DFT-LDA run on PbSnBr4 in No. 166 finished: elastic stiffness coefficient c13 = 19.41 GPa, elastic stiffness coefficient c33 = 28.12 GPa, elastic stiffness coefficient c44 = 12.55 GPa, ν_VRH = 0.331
DFT (PBEsol) run on PbZnTe2 in No. 166 finished: elastic stiffness coefficient c13 = 40.83 GPa, elastic stiffness coefficient c33 = 82.71 GPa, elastic stiffness coefficient c44 = 30.12 GPa
r2SCAN meta-GGA run on TiCu2Al in No. 123 finished: elastic stiffness coefficient c13 = 130.8 GPa, elastic stiffness coefficient c33 = 149.9 GPa, elastic stiffness coefficient c44 = 94.97 GPa, ν_VRH = 0.328, polycrystalline longitudinal sound velocity = 5.881 km s⁻¹, transverse acoustic velocity vT in polycrystalline form = 2.973 km s⁻¹
RPBE run on RuNiAl2 in P4/mmm finished: elastic stiffness coefficient c13 = 107.2 GPa, elastic stiffness coefficient c33 = 298.2 GPa, elastic stiffness coefficient c44 = 102.9 GPa
DFT (PBE) run on HfTiN2 in No. 123 finished: elastic stiffness coefficient c13 = 116.9 GPa, elastic stiffness coefficient c33 = 587.9 GPa, elastic stiffness coefficient c44 = 141.4 GPa, ν_VRH = 0.234, polycrystalline longitudinal sound velocity = 7.123 km s⁻¹, transverse acoustic velocity vT in polycrystalline form = 4.195 km s⁻¹
PBE+D3(BJ) run on In4Se3S in No. 156 finished: elastic stiffness coefficient c13 = 11.11 GPa, elastic stiffness coefficient c33 = 34.57 GPa, elastic stiffness coefficient c44 = 6.86 GPa
DFT-LDA run on MgPbSSe in R3m finished: elastic stiffness coefficient c13 = 48.99 GPa, elastic stiffness coefficient c33 = 108.5 GPa, elastic stiffness coefficient c44 = 46.86 GPa, ν_VRH = 0.273, polycrystalline longitudinal sound velocity = 4.260 km s⁻¹, transverse acoustic velocity vT in polycrystalline form = 2.379 km s⁻¹
DFT (PBEsol) run on LuYAl2O6 in No. 123 finished: elastic stiffness coefficient c13 = 120.9 GPa, elastic stiffness coefficient c33 = 414.3 GPa, elastic stiffness coefficient c44 = 149.3 GPa